DFT results

With PBEsol on HSE06 geometries, we obtain for O_N-Si_Al in AlN (charge +1, spin 1/2, about Cs symmetry, nucleus: Al with 4 N at 1.87 to 1.90 Å, 6.38 Å from the atom with the most spin, mean of 2 alike) (remark: this charge is never the stable one; rough, as it's sensitive to the k-mesh; the isotropic part lacks core polarization) a ²⁷Al isotropic hyperfine coupling constant of 8.75 MHz and a ²⁷Al dipolar hyperfine coupling b (A_∥ = a_iso + 2b) of -0.14 MHz.